Co4Zn (R-3m), double counting: fixed, bands: pbesol, kelvin: 600; PBEsol+DMFT at 600 K with a fixed double counting, paramagnetic; Eg (DMFT, paramagnetic) 0.0 eV; effective mass enhancement from dynamical mean-field theory 2.05; Sommerfeld coefficient γ per formula unit from DMFT 80.9 mJ/(mol K²); largest long-lived local moment along one axis in paramagnetic DMFT 0.70 μB; largest instantaneous local magnetic moment along one axis from DMFT 1.60 μB
Be3SiO4 (C222); hybrid DFT (HSE06); computed direct band gap 3.48 eV
Mn6RuSn (P4/m); DFT (r2SCAN); total magnetic moment per atom 0.00 μB per atom
Ca8La4Ni3Ti6N18 (I4/mmm); DFT (r2SCAN); density 4.61 g/cm^3; energy relative to competing phases 18 meV atom⁻¹; E_coh 5.55 eV atom⁻¹; density of states at the Fermi energy 0.16 per eV per atom
ScSb3S6 (P21/m); DFT (r2SCAN); total magnetic moment per atom 0.00 μB per atom
La2RhSe (P6_3/mmc, no. 194); DFT (r2SCAN); V/N 28.0 Å³ per atom
W4Tc (I4/m, no. 87); DFT (r2SCAN); fully quasi-harmonic mean linear thermal expansivity at room temperature computed with r2SCAN 5.0 10⁻⁶/K; proportion of the positive part of the thermal expansion coefficient α at room temperature cancelled by phonons with Grüneisen parameter γ < 0, from the r2SCAN functional 0.00 %
SiTe2Se2 (P1); r²SCAN+rVV10; computed energy band gap 0.32 eV